DFT results

| Compound | Case | Method | Remark | Quadrupole coupling C_Q of ⁷¹Ga [MHz] |
|---|---|---|---|---|
| InGaZnO$_{4}$ (amorphous, quench rate = 3 K/ps) | Ga atom (bonded to 4 O at 1.81 to 1.97 Å) (the higher in coupling of 2 such), defect-free, quenched sample 2 | HSE06 on r2SCAN geometries | such values missed their lab check; a learned potential made the glass | 27.0 |